Calculated properties

crystal  system  theory  remark  Si–H distance in the transition state, breaking bond [Å]  imaginary frequency of the transition state (magnitude, rigid slab) [cm^-1]  net Bader charge of the adsorbate at the transition state [e]  zero-point energy contribution to the forward activation barrier [eV]
surface reaction SiH3CH3* → SiH2CH3* + H* on CsCl-type RuSi (110), Ru/Si-terminated, carrying 7.2 Cl per nm² beforehand  lateral cell area: 0.97 nm²  rev-vdW-DF2  the surface itself rearranges; the layer rearranges into a higher form than its reference, and a lower one may exist  3.19  647  0.19  -0.07
elementary step SiH3CH3* → SiH2CH3* + H* on the Si-terminated (110) surface of Mo3Si at a preadsorbed Si coverage of 8.9 nm⁻²  lateral cell area: 1.35 nm²  rev-vdW-DF2  the barrier may be too low, as DFT didn't follow the whole path  2.22  345  -0.32  -0.10